First-principles data

| crystal | space group | case | functional | result |
|---|---|---|---|---|
| cubic silicon (Si) | #227 | brittle cleavage along a (111) sheet of Bi solutes occupying Si lattice sites, 1.95 Bi atoms/nm² (1 per 4 primitive surface cells), charge-neutral supercell, cleaved between atomic layers 2.36 Å apart | r2SCAN meta-GGA | traction (at a rigid opening of 0.25 Å) 14.8 GPa; traction (at a rigid opening of 0.45 Å) 18.3 GPa; traction (at a rigid opening of 0.56 Å) 18.6 GPa; traction (at a rigid opening of 0.65 Å) 18.4 GPa; traction (at a rigid opening of 0.9 Å) 16.7 GPa; traction (at a rigid opening of 1.4 Å) 11.5 GPa |
| hexagonal cobalt (Co) | #194 | (0001) cleavage through a layer of interstitial H, 6.37 H atoms/nm² (1 per 3 primitive surface cells), charge-neutral supercell, cleaved between atomic layers 1.98 Å apart | DFT (PBEsol) | traction (at a rigid opening of 2.2 Å) 4.32 GPa |